Computed values

r2SCAN gives ScCu2P2 (space group P-3m1, #164) an E_f of -0.77 eV per atom.
r2SCAN+rVV10 gives BiSc(BO3)2 (space group R-3, #148) an E_f of -2.68 eV per atom.
r2SCAN predicts that CoGa (space group P2_1, #4) has an E_f of -0.10 eV per atom. As measured, CoGa (B2, Pm-3m) has a formation enthalpy of -71 kJ/mol, or -0.37 eV/atom.
r2SCAN predicts that Ti4C3S (space group P6_3/mmc, #194) has an E_f of -1.19 eV per atom.
r2SCAN+rVV10 gives LiBa4Bi3O11 (space group Amm2, #38) an E_f of -2.07 eV per atom.
r2SCAN gives La2Si3O9 (space group P6_3/m, #176) an E_f of -3.35 eV per atom.
r2SCAN predicts that Sn3SbTe2 (space group Pnma, #62) has an E_f of -0.15 eV per atom.
r2SCAN+rVV10 predicts that Sc3Se3S (space group I4_132, #214) has an E_f of -2.02 eV per atom.
HSE06 predicts that Si2BP (space group P-4m2) has an E_f of -0.18 eV per atom.
r2SCAN predicts that Ca3Ga2Si3O12 (space group Ia-3d, #230) has an E_f of -3.00 eV per atom.
r2SCAN predicts that Tm4BS3 (space group R-3m, #166) has an E_f of -1.77 eV per atom.
r2SCAN+rVV10 gives NaBiS2 (space group R-3m, #166) an E_f of -0.90 eV per atom.
r2SCAN gives KPb (space group I4_1/acd, #142) an E_f of -0.37 eV per atom.
r2SCAN gives HfTi2Ge (space group Cmcm, #63) an E_f of -0.56 eV per atom.
r2SCAN predicts that Ti10Ga3Sb3 (space group Fmm2, #42) has an E_f of -0.59 eV per atom.
optB86b-vdW predicts that alpha-AuSe has an E_f of -0.05 eV per atom. When AuSe (β, C2/m) is measured, the formation enthalpy is -3.9 kJ/mol (298 K).
r2SCAN gives Y2FeC2 (space group C2/m, #12) (no spin) an E_f of -0.27 eV per atom.
PBEsol gives Zr3S (space group Cmcm, #63) an E_f of -0.92 eV per atom.
r2SCAN predicts that Ca3Cu4Si4 (space group Immm, #71) has an E_f of -0.43 eV per atom.
r2SCAN+U gives TiVO4 (space group P2/c, #13) an E_f of -2.85 eV per atom.
r2SCAN predicts that KMgSb (space group P4/nmm) has an E_f of -0.75 eV per atom.
r2SCAN+U gives SrV4O9 (space group P4/n, #85) an E_f of -2.65 eV per atom.
r2SCAN predicts that HfNbAs (space group Pnma, #62) has an E_f of -0.89 eV per atom.
HSE06 gives weberite-type La3TaO7 an E_f of -3.48 eV per atom.
HSE06+D3 predicts that (NH4)2TiF6 (space group P-3m1) has an E_f of -1.77 eV per atom.
r2SCAN gives Ti3Si2 (space group P4/mbm) an E_f of -0.79 eV per atom.
r2SCAN+rVV10 gives Mg2CdTe3 (space group I-4m2) an E_f of -0.86 eV per atom.
HSE06+D3 gives c-Si an E_f of 0.00 eV per atom.
r2SCAN+rVV10 gives Y3Pd2 (space group P4/mbm, #127) an E_f of -0.71 eV per atom.
B3LYP gives CuAlSeS (space group I212121) an E_f of -1.00 eV per atom.
HSE06 gives Cu2InAlSe4 (space group I-4, #82) an E_f of -0.70 eV per atom.
r2SCAN predicts that Rb2Zn3S4 (space group Ibam) has an E_f of -1.16 eV per atom.